Ca₃Mg₄La in P4/mmm, #123, neutral missing Mg atom (v_{Mg}) (next to 4 Ca and 4 La), 32-atom cell / LDA / density of states within about 0.4 eV of the Fermi level: 0.923 states/eV per atom
Ag4Zn5 in I4/mmm / v2-sregTM / density of states within about 0.4 eV of the Fermi level: 0.244 states/eV per atom
Hf5N4 in R-3m, Zr substituting for Hf (site 1 of 3), 1 in 20 / PBEsol / density of states within about 0.4 eV of the Fermi level: 0.432 states/eV per atom
Ag3In5Sn in Cm / r2SCAN+SOC / density of states within about 0.4 eV of the Fermi level: 0.378 states/eV per atom
Cu4Ag4Al in Cm / r2SCAN / density of states within about 0.4 eV of the Fermi level: 0.295 states/eV per atom
AlBiS₂ in C2/m, #12 / PBEsol (remark: doubtful) / density of states within about 0.4 eV of the Fermi level: 0.131 states/eV per atom
CaPt₇Sb₂P₂ in I4/mmm, #139 / HISS / density of states within about 0.4 eV of the Fermi level: 0.290 states/eV per atom
Sc₂RhPd in Immm, #71 / r2SCAN / density of states within about 0.4 eV of the Fermi level: 0.561 states/eV per atom / shear modulus (Hill average): 36.08 GPa / Young's modulus (Hill average): 99.36 GPa / Poisson's ratio (Hill average): 0.377 / longitudinal speed of sound in a polycrystal: 5.029 km/s / transverse speed of sound in a polycrystal: 2.235 km/s
Pt₂In₃ in P3̄m1, #164, Ge substitutional on Pt (Ge_{Pt}), 1 in 12 / rMS-RPBEl / density of states within about 0.4 eV of the Fermi level: 0.291 states/eV per atom
Sc₆Ag₅Bi in Immm, #71 / r2SCAN+SOC / density of states within about 0.4 eV of the Fermi level: 0.883 states/eV per atom
HfSeTe in C2/m, #12 / rVV10 / density of states within about 0.4 eV of the Fermi level: 0.181 states/eV per atom
Ti₄Ni₇Ge₆ in Im3̄m, #229, Zn substitutional on Ni (Zn_{Ni}) (6-fold site), 1 in 14 / LDA / density of states within about 0.4 eV of the Fermi level: 0.872 states/eV per atom
delta-Pd₂Al₃ in P3̄m1, #164, Zr substitutional on Al (Zr_{Al}) (6-fold site), 11.1% Zr / r2SCAN / density of states within about 0.4 eV of the Fermi level: 0.307 states/eV per atom
Sn2Ge5Si in Pm / PBEsol / density of states within about 0.4 eV of the Fermi level: 0.085 states/eV per atom
Ru₁₇PtRh₆ in C2, #5 / r2SCAN+SOC / density of states within about 0.4 eV of the Fermi level: 0.931 states/eV per atom
Zr₄N₃ in C2/m, #12, neutral H at an interstitial site (Hᵢ), 42-atom cell / HSE06 / density of states within about 0.4 eV of the Fermi level: 0.306 states/eV per atom